Calculated properties

We ran transition-state theory on HSE06-D3(BJ)//r²SCAN+rVV10 (no better than guessing on published processes) on the initial uptake of tricarbonyl(trimethylenemethane)ruthenium after the inhibitor trimethoxy(propyl)silane (100 Pa; a layer with a one-molecule gap in each cell wherever it stays) on Si(100)-(2×1):H with one H per dimer atom versus amorphous SiO2 with 4.1 OH nm⁻² (precursor pressure of 10 Pa) (remark: r2SCAN+rVV10 missed its lab check on sticking probabilities; first steps on ideal surfaces, not a film's selectivity; one patch of a glass that a learned potential made; the reference surface relaxed to a lower form; the slab has a lower form; this approach missed its lab check on selectivity; uptake on H-terminated Si is rough) and found that its log10 of the ratio of the uptake rate on H-terminated Si to that on SiO2 at 150 °C is -9.4.